Simulation summary

- Ag1 Cl6 Tl2 V1 (space group C2/m): r2SCAN+U largest atomic moment 1.76 μB, magnetisation 0.00 T, lead of parallel spins over the best other order -1 meV per magnetic atom
- L12 NbRh$_3$: DFT-PBE shear modulus 149 GPa, Young's modulus 374 GPa
- Pb2GaSbO6 (space group Fm-3m): DFT (r2SCAN) volume 12.4 Å³ per atom
- La7 Rh3 (space group P6$_3$mc): DFT (r2SCAN) volume 29.4 Å³ per atom
- Au1 Cd2 Rh1 (space group Fm$\bar{3}$m): DFT (r2SCAN) energy of formation -0.16 eV per atom
- Ti4Ni4Be2Si5 (space group I4/mmm): DFT (r2SCAN) (remark: the magnetic order is undecided) largest atomic moment 0.14 μB, magnetisation 0.06 T, size of the spin polarisation at Fermi level 8 %, lead of parallel spins over the best other order 2 meV per magnetic atom
- TmPtCu3In (space group R3m): DFT (r2SCAN) energy of formation -0.54 eV per atom
- Ba2MnTcO6 (space group R-3m): r2SCAN+U density 6.53 g/cm³, energy above competing phases 2 meV/atom